Calculated properties

Calculations on CsCl-type MnZn ((001) biaxial strain, ε = -1.6%) with RPBE yield a calculated bandgap of 0.0 eV.
With GW (G0W0@PBE), we obtain for MoSeTe in P-6m2 ((0001) biaxial strain, ε<sub>∥</sub> = +2%, ε<sub>⊥</sub> = 0) (remark: doubtful) a calculated bandgap of 0.6 eV.
Calculations on MgZnO<sub>2</sub> in P-6m2 with MACE-MPA-0 (machine-learned potential) yield an elastic stiffness c44 of 82.28 GPa, a Poisson's ratio (Voigt–Reuss–Hill average) of 0.348, a speed of sound (longitudinal, polycrystalline) of 6.818 km s⁻¹, a transverse acoustic velocity v<sub>T</sub> in polycrystalline form of 3.288 km s⁻¹ and a Debye temperature (elastic) of 486.9 K.
Calculations on In<sub>3</sub>GaTe<sub>2</sub>Se<sub>2</sub> in F222 (+1% [001] uniaxial strain) with DFT (r2SCAN) yield an E(ε) − E(0) of 0.277 meV per atom and an axial stress under uniaxial loading (tensile positive) of 0.317 GPa.
Calculations on InCuOTe in Pmm2 (under 0.5 GPa) with PET-OMAD-S (machine-learned potential) yield an atomic volume of 20 A^3/atom.
With DFT (PBE), we obtain for GaGe in F-43m (remark: without LO-TO splitting) an ω<sub>max</sub>(Γ) of 188 1/cm.
Calculations on cubic antiperovskite MgCNi<sub>3</sub> with AM05 yield a density of states within about 0.2 eV of the Fermi energy of 0.894 states/eV per atom.
Calculations on WMoSTe<sub>3</sub> in P3m1 with rVV10 yield a unit-cell parameter a of 3.492 angstrom, a cell length c of 13.81 angstrom, a density of 7.905 g/cc, a nearest-neighbor distance averaged over all atoms of 2.664 angstrom, a minimum first-shell coordination distance d<sub>min</sub> of Mo of 2.744 angstrom and a longest center-to-vertex distance in the Mo coordination polyhedron of 2.749 angstrom.
Calculations on wurtzite AlSb ((11-20) biaxial strain, ε = +1%) with AM05 yield a m<sub>h</sub>* (harmonic average over directions) of 0.199 m_e, an E(ε) − E(0) of 2.025 meV per atom and a mean in-plane stress σ<sub>∥</sub> (positive = tensile) of 1.074 GPa. Experimentally, unstrained AlSb (F-43m) has a hole mass of 0.4 m_e (mean value).
Calculations on cubic Heusler Ni<sub>2</sub>MnGa (+1.5% [111] uniaxial strain) with DFT (PBE) yield a density of states within about 0.2 eV of the Fermi energy of 0.680 states/eV per atom, an avg. Fermi velocity v<sub>F</sub> of 4.221 10⁵ m/s, a spin polarization P close to the Fermi level of -33.32 % and a largest atomic spin magnetic moment of 3.235 Bohr magnetons. In experiments on unstrained Ni2MnGa (L2_1 austenite, Fm-3m), the ordered moment is 3.84 μB (for Mn, neutron diffraction).
With DFT (PBEsol), we obtain for PtCoO2 in R-3m (remark: doubtful) a density of states within about 0.2 eV of the Fermi energy of 0.165 states/eV per atom and an avg. Fermi velocity v<sub>F</sub> of 6.354 10⁵ m/s.
With PET-OMat-S (machine-learned potential), we obtain for HfZrTi<sub>2</sub>O<sub>8</sub> in Pm an atomic volume of 19 A^3/atom.